DFT results

[r2SCAN meta-GGA] amorphous In-Ga-Zn oxide (In:Ga:Zn = 4:2:3), O atom (bonded to 2 In and 2 Zn; 2.62 Å from the defect) at an O vacancy holding one H (charge -1; as H on metal; the missing O was bonded to 3 In and 1 Zn; nearest metals In at 1.9 Å, In at 2.2 Å, In at 2.2 Å, In at 2.4 Å and Zn at 2.9 Å) (remark: not checked against measurements; a learned potential made the glass; it may ionize in a larger cell; metals trap two of the electrons, and in HSE06 such forms are almost never as stable as charge +1; without the cell's charged background, about 0.2 eV higher per unit of positive charge; with the core hole its sign may differ): ΔE_B(O 1s, initial state) with respect to the pristine-film O average = 0.07 eV, ΔE_B(O 1s, initial state) with respect to the same site in the defect-free cell = -0.19 eV
[r2SCAN meta-GGA] amorphous InZnO_x (In/Zn = 1/1), O atom (bonded to 3 In; to 3 In and 1 Zn without the defect; 2.91 Å from the defect) at interstitial H (charge +1; as a hydroxyl; nearest metals In at 2.6 Å, In at 2.6 Å, In at 2.7 Å, In at 2.8 Å and In at 2.8 Å) (remark: not checked against measurements; a learned potential made the glass; includes a lasting rearrangement of the glass; without the cell's charged background, about 0.2 eV higher per unit of positive charge; with the core hole its sign may differ): ΔE_B(O 1s, initial state) with respect to the pristine-film O average = 0.06 eV, ΔE_B(O 1s, initial state) with respect to the same site in the defect-free cell = -0.38 eV